r2SCAN+rVV10 run on InNpSnCl6 in P-31c finished: sizes of spin moments (with spin-orbit coupling, Np) = 3.56 μB, net spin moment (with spin-orbit coupling) = 3.88 μB per formula unit